DFT results

compound, symmetry, system, theory, result
monoclinic SrGe2I6, C2/m, (001)-plane biaxial strain: -2%, LDA, strain energy per atom 2.781 meV atom⁻¹; average in-plane stress (tensile positive) -0.586 GPa
NaSrSb, P63/mmc, -0.5% uniaxial strain along [1-100], SCAN+rVV10, strain energy per atom 0.029 meV atom⁻¹; axial stress under uniaxial loading (tensile positive) -0.047 GPa
V5B6, Cmmm, +1.2% biaxial strain in the (001) plane, PET-OMAD-S (machine-learned potential), strain energy per atom 4.656 meV atom⁻¹; average in-plane stress (tensile positive) 7.101 GPa
tetragonal BaCaCuZn4Ge3, P-4m2, (001)-plane biaxial strain: -3%, PET-OMat-S (machine-learned potential), strain energy per atom 7.816 meV atom⁻¹; average in-plane stress (tensile positive) -2.256 GPa